First-principles data

* HfZrO3S [P21/c, monoclinic]: hybrid DFT (HSE06) calculated band gap E_g 2.86 eV
* NbMoZn4Ga2 [P4/mmm, tetragonal]: DFT (r2SCAN) calculated band gap E_g 0.00 eV
* Sr5As2O2 [Ima2, orthorhombic]: r2SCANh calculated band gap E_g 2.03 eV
* elpasolite Cs2NaLaF6: DFT (r2SCAN) calculated band gap E_g 7.62 eV
* Zn2SiO4 [Pbca]: hybrid DFT (HSE06) calculated band gap E_g 4.61 eV [expt.: Zn2SiO4 (willemite, R-3): band gap 5.4 eV]
* Cd3In [Cmcm]: r2SCAN+rVV10 calculated band gap E_g 0.00 eV
* Na2LiTaNb2O6 [R3m, rhombohedral]: hybrid DFT (HSE06) calculated band gap E_g 2.09 eV
* SrZrSeS2 [Pnma, orthorhombic], start: r²SCAN: GW (G₀W₀@r2SCAN) calculated band gap E_g 2.00 eV